Computed values

crystal & system & functional & remark & result \\
\hline
layer of adsorbed CHC on aluminum-terminated Ni2Al3 (10-11) & slab area 1.21 × 10⁻¹⁴ cm² per cell & rev-vdW-DF2 & not checked against measurements; the surface itself rearranges; at best metastable in rev-vdW-DF2 & E_f per adsorbate at 9.1 nm⁻² (average, referenced to CH4(g) and H2(g)) 3.58 eV; E_f per adsorbate at 10.8 nm⁻² (average, referenced to CH4(g) and H2(g)) 3.86 eV \\
cyclopentadienylrhodium (RhCp) adlayer on Rh(100) & slab area 1.82 × 10⁻¹⁴ cm² per cell & r2SCAN+rVV10//rev-vdW-DF2 & not checked against measurements; at best metastable in rev-vdW-DF2; lies above a mixture of thinner and denser layers in rev-vdW-DF2 & average formation energy per adsorbate at a coverage of 5.0 nm⁻², relative to bulk Rh and gas-phase CH4 and H2 5.81 eV \\